First-principles data

Formula & System & Method & Magnetic moment within the departing fragment's atomic spheres (at 15.4 fs) [μB] & Magnetic moment within the departing fragment's atomic spheres (at 32.02 fs) [μB] & Magnetic moment within the departing fragment's atomic spheres (at 47.72 fs) [μB] & Magnetic moment within the departing fragment's atomic spheres (at 69.84 fs) [μB] & Magnetic moment within the departing fragment's atomic spheres (at 99.27 fs) [μB] & Magnetic moment within the departing fragment's atomic spheres (at 141.59 fs) [μB] \\
\hline
initially bare Al(110), then modified (added Br: 17.8 per nm²) & recoil ejection of Br from the surface, kick along the outward normal to the Br atom, which has 1 Br-Al bond to the surface and is outermost, 0.90 nm² cell at 0 K, one trajectory after a recoil of 5.424 eV, the departing fragment being the kicked atoms with any ligands that hung on them, less any that have broken away & r2SCAN molecular dynamics & 0.00 & 0.00 & 0.00 & 0.05 & 0.14 & 0.07 \\